| compound | system | method | remark | result |
|---|---|---|---|---|
| monoclinic As$_2$Te$_3$ | Gd$_{\mathrm{As}}$, on the 4i site with 3 Te neighbours at a mean 2.67 Å, with the pure elements as reservoirs | hybrid DFT (HSE06) | a lower state may be missing; the guest's 4f shell is frozen; not checked against measurements | formation energy for E$_F$ in the middle of the band gap -3.70 eV; most stable charge state with the Fermi level at midgap 0.00 e; defect formation energy at the valence band maximum (q = 0) -3.70 eV |
| amorphous indium-zinc oxide (2:1 In:Zn) | In atom (bonded to 6 O; 2.73 Å from the defect) at interstitial H (charge -1; as a hydroxyl; nearest metals In at 2.4 Å, In at 2.7 Å, In at 2.7 Å, In at 3.3 Å and In at 3.4 Å) | DFT (r2SCAN) | such values missed their lab check, which had only other elements; a learned potential made the glass; it may ionize in a larger cell; metals trap two of the electrons, and in HSE06 such forms are almost never as stable as charge +1; the sign means little, as η is near 1 | C_Q(¹¹⁵In) -174 MHz; EFG asymmetry parameter η 0.93 |